DFT results

* Ni2Pd2PtAg [P4/mmm]: r²SCAN (remark: with spin-orbit coupling) decomposition energy (negative if stable) 31 meV/atom
* ordered AgIn0.5Al0.5O2 [Pbcn, No. 60]: r²SCAN net magnetic moment μ 0.00 μ_B/atom
* Nb3Mn [Pm-3n, No. 223], double counting: fixed, bands: pbesol, kelvin: 300: PBEsol+DMFT at 300 K with a fixed double counting, paramagnetic DMFT bandgap Eg in the PM phase 0.0 eV, m*/m_band (DMFT) 2.04, DMFT Sommerfeld coefficient per mole of formula units 22.1 mJ/(mol K²), maximum single-axis long-lived local moment of the paramagnetic phase from DMFT 1.11 μ_B, maximum DMFT instantaneous local moment √⟨m_z²⟩ 2.54 μ_B
* Zr(CO3)2 [Pbcn]: r²SCAN+rVV10 net magnetic moment μ 0.00 μ_B/atom